crystal	space group	system	theory	remark	result
C<sub>5</sub>H<sub>4</sub>MgN<sub>2</sub>O<sub>5</sub>	P2<sub>1</sub>	-	r2SCAN and r2SCAN+rVV10	signs depend on the cell's orientation	Pockels tensor component r<sub>63</sub> -1.71 pm/V; Pockels tensor component r<sub>52</sub> -1.55 pm/V; Pockels tensor component r<sub>41</sub> -1.11 pm/V; Pockels tensor component r<sub>22</sub> 0.94 pm/V; Pockels tensor component r<sub>43</sub> 0.67 pm/V; Pockels tensor component r<sub>32</sub> 0.28 pm/V
SrPdWO<sub>6</sub>	P312	at T = 600 K	r²SCAN	-	cubic force at classical thermal amplitudes (% of harmonic) 23; 100 × τ<sub>4ph</sub>⁻¹/τ<sub>total</sub>⁻¹ for heat-carrying modes 10; coherence contribution to lattice thermal conductivity in percent 15
HgCdSe<sub>2</sub>	Cm	holes in the valence band	r2SCAN+SOC	The undoped crystal's own electrons and holes change the coefficient by 10 μV/K or more up to 10¹⁹ per cm³ at 300 K, up to 10¹⁹ at 600 K and up to 10²⁰ at 900 K, and the second set's often at heavier doping and lower temperature too. Those values, of which some even have their sign reversed, hang on the gap, and on giving electrons and holes the same relaxation time. r2SCAN usually makes a gap too narrow. HSE06 gives these bands a gap of 0.54 eV	peak thermoelectric power factor per relaxation time at 300 K for a thermopower magnitude of 100 μV/K or more 6.0 ×10¹⁰ W/(m K² s); peak thermoelectric power factor per relaxation time at 600 K for a thermopower magnitude of 100 μV/K or more 26 ×10¹⁰ W/(m K² s)
LaIn3	Pm-3m	-	r²SCAN	-	temperature coefficient of resistivity at 300 K 0.34 % per K; 77 K resistivity 3.9 micro-ohm cm; 300 K resistivity of a 8 nm line along the most conductive of the three axes 34 micro-ohm cm; current-weighted electron mean free path at 300 K 7.4 nm; Drude lifetime τ<sub>D</sub> at T = 300 K 7.6 fs; Wiedemann–Franz electronic thermal conductivity at 300 K 40 W m-1 K-1
GaAlAsP	R3m	holes in the valence band	HSE06+SOC	-	Seebeck coefficient S at T = 900 K and doping concentration 1e+18 cm⁻³ 670 μV K⁻¹; Seebeck coefficient S at T = 900 K and doping concentration 1e+19 cm⁻³ 473 μV K⁻¹; Seebeck coefficient S at T = 900 K and doping concentration 1e+20 cm⁻³ 283 μV K⁻¹; Seebeck coefficient S at T = 900 K and doping concentration 1e+21 cm⁻³ 125 μV K⁻¹
Na<sub>8</sub>SnP<sub>4</sub>	Fd-3m	-	r²SCAN	-	mean force-constant self-term for Na 34 N/m; mean force-constant self-term for Sn 185 N/m; mean force-constant self-term for P 83 N/m
1T-tantalum carbosulfide	-	-	PBEsol+SOC	-	SC transition temperature (mu star = 0.10) 2.2 K; SC transition temperature (mu star = 0.16) 0.68 K
Sc<sub>6</sub>MoO<sub>12</sub>	R-3	-	r²SCAN	-	combined compliance S11 + S12 (0 K) 3.18 1/TPa; compliance coefficient S13 (0 K) -1.17 1/TPa; compliance coefficient S33 (0 K) 4.04 1/TPa